Compound & Space group & Case & Theory & Volume [Å³ per atom] \\
\hline
CaAg2In & Fm-3m & at 1.5 GPa & rSCAN & 21.0 \\
InGaS2 & R3m & - & r2SCAN+D4 & 24.0 \\
ZnN6 & P21/c & - & r2SCAN+D3(BJ) & 13.5 \\
Cd2Si2P3Sb & C2 & - & DFT-LDA & 22.4 \\
GeSn6C & P3m1 & - & GGA-PBEsol & 28.1 \\
Rb2H2S & C2/c & - & GGA-PBEsol & 22.6 \\
BaAlGaPo4 & I222 & - & HSE & 38.2 \\
YRu & Pm-3m & - & GGA-PBEsol & 18.9 \\